formula, space group, case, functional, calculated energy band gap [eV]
ZrWS4, #10, -, rVV10, 0.00
Hf3Te4, R-3m, +0.75% biaxial strain in the (0001) plane, PBE+D3(BJ), 0.00